Computed values

r²SCAN+rVV10 gives perovskite CaTiO3 with 2 Na for Ca and 2 Ta for Ti in 8 formula units (one quasi-random cell, stress-free) (remark: not checked against measurements; the perovskite cell's tilts and polarity may come from its cation order) a relative energy ΔE referenced to 0.75 perovskite CaTiO₃ and 0.25 perovskite NaTaO₃ of 39.4 meV per formula unit.
ωB97M-V/C-PCM//B3LYP-D4 predicts that the aqueous oxidation of the Ge-Si bond of Ge(OH)-Si at a corner of a ten-atom cage cut from silicon and capped with H, as on a (111) face, with Si elsewhere (a cluster model of SiGe) by H2O2 (3 further explicit waters, etchant at 1 mol/L, multistep oxidation) (remark: this method missed its lab check) has a Gibbs free energy of the reactant complex relative to the separated reactants at 25 °C of 20.8 kJ mol⁻¹, a Gibbs activation energy ΔG‡ of TS1 measured from the separate reactants (3 H transfers with formation of the Si-O bond, 25 °C) of 81.8 kJ mol⁻¹, a free energy ΔG of the first reaction intermediate (scissile bond intact) relative to the separate reactants at 25 °C of 69.0 kJ mol⁻¹, a relative free energy of TS2 at 25 °C (Ge-Si cleavage, separated reactants taken as zero) of 79.4 kJ mol⁻¹, a Gibbs free energy of the second intermediate (bond cleaved, nothing in its place) relative to the separated reactants at 25 °C of 55.2 kJ mol⁻¹ and a Gibbs energy of the third transition state relative to the separated reactants (Ge-O forms, O-O breaks and 2 H transfers, 25 °C) of 85.4 kJ/mol.
r²SCAN molecular dynamics predicts that the recoil ejection of HCl from the surface of α-quartz SiO₂(0001), initially bare and closed by siloxane bridges, with 7.0 HCl per nm² added (kick along the outward normal to the group HCl as a whole, which has no covalent bonds to the surface and whose Cl is outermost, 1.44 nm² cell at 0 K, one trajectory after a recoil of 0.1972 eV, the departing fragment being the kicked atoms with any ligands that hung on them, less any that have broken away) (remark: may be off, as the trajectory didn't conserve energy well) has a peak restoring force F_max on the ejecting fragment of 0.10 eV/Å and an elevation gain of the outgoing fragment where the pull-back force peaks of 1.72 Å.
r2SCAN predicts that interstitial H (charge +1) in amorphous In-Ga-Zn oxide (In:Ga:Zn = 5:1:6) (remark: not checked against measurements; a learned potential made the glass; with the core hole its sign may differ; some sites aren't minima in HSE06; some sites include a lasting rearrangement of the glass) has a site-to-site 1σ variation in the initial-state O 1s CLS for 30 sites, each an average over O within 4 Å of the defect other than hydroxyl O, relative to the same atoms without the defect of 0.07 eV.
HSE06 gives the C-Ca pair (C_Al–Ca_Al) in α-Al₂O₃ [R3̄c] (charge -3, spin 1/2, about C1 symmetry, nucleus: O with 4 Al at 1.85 to 1.99 Å, 2.39 Å from the atom with the most spin) a ¹⁷O hyperfine coupling (Axx + Ayy + Azz)/3 of -21.4 MHz, a ¹⁷O anisotropic HFCC A_aniso (A∥ = A_iso + 2A_aniso) of -5.20 MHz, an electric quadrupole interaction constant eQV_zz/h of O-17 of 2.57 MHz, an EFG asymmetry (Vxx − Vyy)/Vzz of 0.30, a Voronoi atomic spin population ρ of 0.031 electrons and an integrated s spin density inside the atomic PAW sphere of 0.002 electrons.
r2SCAN predicts that an In atom (bonded to 6 O at 2.10 to 2.49 Å) in amorphous In2O3 (defect-free, quenched sample 5) (remark: such values missed their lab check, which had only other elements; a learned potential made the glass) has a ¹¹⁵In C_Q of -181 MHz and an electric-field-gradient (EFG) asymmetry η of 0.44.
PBEsol on HSE06 geometries predicts that the Be-vacancy pair (Be_B–V_B) in h-BN (q=-1, S=1/2, approx. C1, expt. lattice) has a N↑ − N↓ summed over all B atoms of 0.05 electrons, a N↑ − N↓ summed over all Be atoms of 0.00 electrons and a N↑ − N↓ summed over all N atoms of 0.95 electrons.
RPBE on rescaled rev-vdW-DF2 geometries predicts that H in-diffusion at the Mo/Si-terminated tetragonal MoSi₂(110) surface (9.3 hydrogen adatoms per square nanometer (5 per cell), all left on the surface but the most weakly bound, which moves from its best surface site to its best buried site no deeper than 2.15 Å) (remark: not checked against measurements; metastable, as a structure with two adatoms bonded lies lower) has an Ea (overall, without ZPE) of 1.31 eV.
RPBE on r²SCAN geometries gives Mn diffusion via vacancies in titanium boride (TiB₂) [P6/mmm] (substitutional on the Ti site, paired with V_Ti) (remark: not checked against measurements; may not be converged with the cell's size) a vacancy–solute binding energy, positive for attraction of 0.22 eV.
r²SCAN ΔSCF on r²SCAN+rVV10 geometries gives a surface Ti atom (bonded to 8 Si, and to Cl and Si of the adsorbate; level with the adsorbate-free surface's top heavy atom; one of 2 alike) beside intact adsorbed SiCl2 on bare, unpassivated (001) surface of the C54 polymorph of TiSi₂ (surface coverage 0.64 nm⁻²) (remark: its lab check passed, but had no case like this; the thin slab distorts; the surface is metastable, as it has a lower form; its calibration, in a metal, may not carry over; at best metastable, as a reacted form is lower) a Ti 2p3/2 binding energy (referenced to the Fermi level, calibrated to one measured line) of 453.84 eV.
LAK on r²SCAN geometries predicts that a hydroxyl's O at interstitial H (charge +1) in a-InGaZnO₄ (low density, 4.75 g/cc) (remark: such values missed their lab check; a learned potential made the glass; some sites aren't minima in HSE06; some sites include a lasting rearrangement of the glass) has a ¹⁷O C_Q magnitude (mean of 33 sites) of 6.01 MHz, a minimum magnitude of the ¹⁷O quadrupolar coupling constant C_Q over 33 sites of 3.58 MHz, a ¹⁷O C_Q magnitude (max of 33 sites) of 7.49 MHz and a SD (1σ) of abs(C_Q) for ¹⁷O over 33 sites of 1.00 MHz.
HSE06 gives P substituting for Si close to the interface of SiO₂ with the polar 4H-SiC surfaces (2.3 Å into the amorphous SiO2 from interface 2, the C face, (000-1), of 4H-SiC against SiO2, at a site bonded to 1 C + 3 O) (remark: one site in one model; one charge is only metastable; its depth differs with its charge; this method missed its lab check) a trap energy ET − EV for the +1/-1 transition, with respect to the a-SiO₂ valence band of 5.46 eV and a (+1/-1) charge transition level below the CBM of amorphous SiO₂ of 2.01 eV.
rev-vdW-DF2 gives Cu_4 cluster on the clean m-WO₃(001) surface (best structure from the search, no reaction with the substrate) (remark: the same calculation in r2SCAN+rVV10 missed its lab check; the flat form isn't level) an Eb = [n E_adatom/slab − E_cluster/slab − (n − 1) E_slab]/n of -0.39 eV, a detachment energy of one atom to an isolated adatom of -0.40 eV, a ΔE per atom relative to bulk metal of 0.85 eV, a cohesive energy per atom of the adsorbed cluster, including its bonding to the surface, vs. free atoms (positive = bound) of 2.75 eV and a binding energy relative to separate adsorbed clusters of 2 and 2 atoms (positive if bound) of 0.27 eV.
r2SCAN gives Nb diffusion via vacancies in titanium silicide (TiSi) [Pnma] (on the Ti site, paired with a V_Ti, axes b < c < a, rich limits from the pure elements or spontaneous vacancy formation, competing phases ignored) (remark: this method missed its lab check; diffusion in real samples may be far faster) a Q with thermal equilibrium vacancies (Ti-rich limit) of 7.23 eV and a Q with thermal equilibrium vacancies (Si-rich limit) of 5.62 eV.
HSE06 predicts that the Lu-W pair (Lu_Hf–W_Hf) in monoclinic HfO₂ (charge -1, spin 1, about C1 symmetry, nucleus: W with 7 O at 1.99 to 2.19 Å, part of the defect and with the most spin) (remark: transition-metal guests' couplings missed their lab check; the orbital term is left out, and may be large; the isotropic part lacks core polarization; in a test radical the isotropic part was over 25% off the all-electron value) has a ¹⁸³W anisotropic HFCC (A∥ − A_iso)/2 of 10.0 MHz.
r²SCAN+rVV10 predicts that a gain peak (mostly the C-H stretch of CH bonded to two C and Ru; the lower in wavenumber of 2 such) in the infrared difference spectrum (after less before, reacting groups only, field normal to the surface, 20 cm-1 line width) of the step RuCp2 → Ru(C5H5)* + C5H5* on Ru(0001), with a quarter layer of O in hcp hollows (2×2) (1.0 nm² cell) (remark: such values missed their lab check in r2SCAN+rVV10; the product may have lower forms) has a ν̃_harm of 3224 1/cm.
transition-state theory on ωB97M-V//r²SCAN+rVV10 gives the reaction In(CH3)2* → InCH3* + CH3* (decomposition of an adsorbed fragment; the group's CH3 moves to a surface In atom that is bonded to its site, and its In atom bonds to a surface In atom that is bonded to its site) at two bonded surface atoms (In-CH3 and P-In(CH3)2) on otherwise clean InP(110) (1.47 nm² cell) (remark: r2SCAN+rVV10 missed its lab check on barriers; the surface rearranged as it relaxed; this method's largest rise lies between other states) a log10 of the rate coefficient in s⁻¹ for crossing the barrier from the path's starting point at 400 °C of 8.3, a log10 of the rate coefficient in s⁻¹ for crossing the barrier from the path's starting point at 550 °C of 9.1 and a log10 of the rate coefficient in s⁻¹ for crossing the barrier from the path's starting point at 700 °C of 9.7.
rev-vdW-DF2//r²SCAN+rVV10 gives GaMe3 adsorbed on fluorinated bixbyite Y2O3(111), with 9.3 F per nm² (coverage 0.52 per nm², intact) (remark: not checked against measurements; one of several forms of this termination) a ΔE_ads (negative means binding) of -1.14 eV.
LAK on r²SCAN geometries predicts that an O atom (bonded to 3 In and 1 Zn; 4.00 Å from the defect) at an O vacancy (charge +2; the missing O was bonded to 3 In; nearest metals In at 2.1 Å, In at 2.1 Å, In at 2.7 Å, Zn at 3.0 Å and In at 3.8 Å) in indium zinc oxide (amorphous, 5 In per 1 Zn) (remark: such values missed their lab check; a learned potential made the glass; the sign means little, as η is near 1) has a ¹⁷O C_Q of 0.85 MHz.
RPBE gives diffusion of B along the Σ9 (221)[11̄0] symmetric tilt grain boundary of fcc Ir (remark: the same calculation in r2SCAN missed its lab check) a boron interstitial migration energy in the [11̄0] direction of 0.28 eV and a boron interstitial migration energy in the [114̄] direction of 3.06 eV.
binary-encounter-Bethe (BEB) theory on G0W0 levels//ωB97X-D3(BJ) predicts that gaseous Y(NMe2)2(OH) (name: bis(dimethylamido)(hydroxo)yttrium) (remark: not checked against measurements) has an electron-impact TICS at 8 eV of 0.0691 Å², an electron-impact TICS at 10 eV of 0.925 Å², an electron-impact TICS at 12 eV of 2.22 Å², an electron-impact TICS at 15 eV of 4.82 Å², an electron-impact TICS at 20 eV of 10.3 Å² and an electron-impact TICS at 30 eV of 17.7 Å².
LAK on r²SCAN geometries gives Lu-doped InGaZnO₄ (R3m, 6.25% of In sites, 7.7×10²⁰ cm⁻³) (layered Ga/Zn ordering, periodically repeated neutral impurities, r2SCAN lattice of the pure host crystal, spin-orbit coupling not included) (remark: not checked against measurements) a number of itinerant carriers in the host bands per dopant of 0.00.
optB88-vdW//rev-vdW-DF2 gives the reaction dmap* → CH3N(CH3)CH2C(CH3)O* + H* on Al/Cu-terminated θ-CuAl2(101) (dmap: 1-dimethylamino-2-propoxide) (remark: the same calculation in rev-vdW-DF2 missed its lab check; the barrier may be too low, as DFT didn't follow the whole path) an ETS − EIS, with the adsorbed reactant as initial state of 1.72 eV.
r²SCAN+rVV10 predicts that OH/H-terminated Ge(100)-(2×1), one OH and one H per dimer with the OH all on one side of the row, with 0.8 OH per nm² replaced by Cl (1.28 nm^2 surface supercell) has a mean Bader charge per added chlorine atom bonded to 1 Ge of -0.57 e and an average Cl–Ge bond length of added Cl bonded to 1 Ge of 2.202 Å.